Simulation summary

| compound | space group | system | method | remark | result |
|---|---|---|---|---|---|
| Sn2CdPb3S6 | Cmmm, #65 | under biaxial strain of +0.75% in the (100) plane | DFT-r2SCAN | doubtful: the average over energy may be far from the value at the Fermi level itself, and can even change the other way | density of electronic states g(E) within roughly 0.4 eV on either side of the Fermi level 0.024 states/eV per atom |
| Mo3NbS8 | Imm2, #44 | - | GFN1-xTB (tight binding) | - | density of electronic states g(E) within roughly 0.4 eV on either side of the Fermi level 0.328 states/eV per atom |
| Al3Mo4Sc2C3 | Cmcm, #63 | under biaxial strain of +1.6% in the (001) plane | DFT-r2SCAN | - | density of electronic states g(E) within roughly 0.4 eV on either side of the Fermi level 0.569 states/eV per atom |
| MgCu2O3 | Pmmn | +3% biaxial strain in the (001) plane, other dimensions held | DFT-PBEsol | - | density of electronic states g(E) within roughly 0.4 eV on either side of the Fermi level 0.368 states/eV per atom; strain energy per atom 15.73 meV/atom; average in-plane stress (tensile positive) 8.368 GPa |
| T2-Mo5B2Si | - | +2.4% (001) biaxial strain, out-of-plane dimension fixed | DFT-PBEsol | - | density of electronic states g(E) within roughly 0.4 eV on either side of the Fermi level 0.654 states/eV per atom; strain energy per atom 28.41 meV/atom; average in-plane stress (tensile positive) 14.28 GPa |
| Ga3B3N5P | P3m1, #156 | - | rev-vdW-DF2 | - | density of electronic states g(E) within roughly 0.4 eV on either side of the Fermi level 0.129 states/eV per atom |
| NiCoRuGe6 | C2/c, #15 | - | DFT-PBEsol | - | density of electronic states g(E) within roughly 0.4 eV on either side of the Fermi level 0.452 states/eV per atom; ΔE relative to the Imm2 configuration 0.110 meV/atom |
| Zr3TiZn8 | R3m | +0.75% uniaxial strain along [0001] | DFT (LDA) | - | density of electronic states g(E) within roughly 0.4 eV on either side of the Fermi level 1.014 states/eV per atom |
| W4S3Te5 | Pm | +2% uniaxial strain along [010], other dimensions held | r2SCAN+D3(BJ) | - | density of electronic states g(E) within roughly 0.4 eV on either side of the Fermi level 0.225 states/eV per atom; strain energy per atom 4.626 meV/atom; axial stress under uniaxial loading (tensile positive) 3.010 GPa |
| Na9Sn4 | Cmcm | +2% biaxial strain in the (001) plane | DFT-r2SCAN | - | density of electronic states g(E) within roughly 0.4 eV on either side of the Fermi level 0.287 states/eV per atom; strain energy per atom 3.931 meV/atom; average in-plane stress (tensile positive) 1.079 GPa |
| PtRuMn2Sb2 | Pmn21, #31 | - | DFT-r2SCAN | - | density of electronic states g(E) within roughly 0.4 eV on either side of the Fermi level 0.589 states/eV per atom; electron spin polarization in an energy window around EF 3.48 %; largest local magnetic moment (spin contribution) 3.784 μ_B |
| Ta3Se8 | R-3, #148 | - | PW91 | - | density of electronic states g(E) within roughly 0.4 eV on either side of the Fermi level 0.468 states/eV per atom |
| Mn3CdTe4 | P-3m1, #164 | FM ordering | DFT-PBEsol | - | density of electronic states g(E) within roughly 0.4 eV on either side of the Fermi level 0.629 states/eV per atom; electron spin polarization in an energy window around EF -2.74 %; largest local magnetic moment (spin contribution) 4.040 μ_B |
| monoclinic Nb6C5 | - | under biaxial strain of +4.5% in the (010) plane | SCAN | - | density of electronic states g(E) within roughly 0.4 eV on either side of the Fermi level 0.336 states/eV per atom |
| TaC | P3m1 | - | DFT-PBEsol | - | density of electronic states g(E) within roughly 0.4 eV on either side of the Fermi level 0.405 states/eV per atom |
| VGaTe4 | P2/m, #10 | -1.5% axial strain along [001] at fixed cross-section | PBE+D3(BJ) | - | density of electronic states g(E) within roughly 0.4 eV on either side of the Fermi level 0.589 states/eV per atom; largest local magnetic moment (spin contribution) 1.106 μ_B |
| tricobalt tetrasulfide | Fd-3m, #227 | - | DFT-PBEsol | - | density of electronic states g(E) within roughly 0.4 eV on either side of the Fermi level 0.653 states/eV per atom |
| WCr3O8 | Pm | -1.5% biaxial strain in the (001) plane, other dimensions held | DFT-PBE | - | density of electronic states g(E) within roughly 0.4 eV on either side of the Fermi level 0.328 states/eV per atom; electron spin polarization in an energy window around EF 78.82 %; largest local magnetic moment (spin contribution) 2.105 μ_B; strain energy per atom 4.554 meV/atom; average in-plane stress (tensile positive) -4.501 GPa |
| AuSn2 | Pbca | -0.75% biaxial strain in the (001) plane | DFT-PBE | - | density of electronic states g(E) within roughly 0.4 eV on either side of the Fermi level 0.400 states/eV per atom; strain energy per atom 1.000 meV/atom; average in-plane stress (tensile positive) -0.867 GPa |
| Mo6WC7 | P-6m2, #187 | under biaxial strain of +1.6% in the (11-20) plane | TPSS | - | density of electronic states g(E) within roughly 0.4 eV on either side of the Fermi level 0.214 states/eV per atom |
| Os2KS6 | Fd-3m, #227 | - | DFT-r2SCAN | - | density of electronic states g(E) within roughly 0.4 eV on either side of the Fermi level 0.830 states/eV per atom |
| ZnPdMn2 | P4/mmm, #123 | - | DFT-PBEsol | - | density of electronic states g(E) within roughly 0.4 eV on either side of the Fermi level 0.804 states/eV per atom; largest local magnetic moment (spin contribution) 3.518 μ_B |
| Sn3NbTe8 | P-6m2, #187 | - | PBE+D3(BJ) | - | density of electronic states g(E) within roughly 0.4 eV on either side of the Fermi level 0.632 states/eV per atom |
| ReWO6 | Pmma, #51 | uniaxially strained by +1% along [100] | DFT-PBEsol | - | density of electronic states g(E) within roughly 0.4 eV on either side of the Fermi level 0.134 states/eV per atom; strain energy per atom 0.998 meV/atom; axial stress under uniaxial loading (tensile positive) 2.333 GPa |
| ReWMo2O12 | I4mm | +2.4% uniaxial strain along [001] | SCAN | doubtful | density of electronic states g(E) within roughly 0.4 eV on either side of the Fermi level 0.138 states/eV per atom |
| ZrNbGe2O8 | P-4m2, #115 | at 4.5 GPa | DFT-PBEsol | doubtful | density of electronic states g(E) within roughly 0.4 eV on either side of the Fermi level 0.176 states/eV per atom |
| Co3PtSiGe | Pm | - | revPBE | - | density of electronic states g(E) within roughly 0.4 eV on either side of the Fermi level 0.805 states/eV per atom; electron spin polarization in an energy window around EF -37.73 %; largest local magnetic moment (spin contribution) 0.968 μ_B |
| CoMnSc12Te4 | P-62m, #189 | at 4 GPa | AM05 | - | density of electronic states g(E) within roughly 0.4 eV on either side of the Fermi level 0.973 states/eV per atom |
| Cd3MnO4 | P4/mmm, #123 | - | WC | - | density of electronic states g(E) within roughly 0.4 eV on either side of the Fermi level 0.069 states/eV per atom; largest local magnetic moment (spin contribution) 4.472 μ_B |
| V2SnPtSe8 | P3m1, #156 | +2% (0001) biaxial strain, out-of-plane dimension fixed | rev-vdW-DF2 | - | density of electronic states g(E) within roughly 0.4 eV on either side of the Fermi level 0.545 states/eV per atom; electron spin polarization in an energy window around EF 70.43 %; largest local magnetic moment (spin contribution) 1.389 μ_B; strain energy per atom 7.633 meV/atom; average in-plane stress (tensile positive) 2.667 GPa |
| HfTa2C3 | C2/m | - | optB88-vdW | - | density of electronic states g(E) within roughly 0.4 eV on either side of the Fermi level 0.269 states/eV per atom |
| InAlB2Sb4 | P-4m2, #115 | under biaxial strain of -2% in the (110) plane | revPBE | - | density of electronic states g(E) within roughly 0.4 eV on either side of the Fermi level 0.093 states/eV per atom |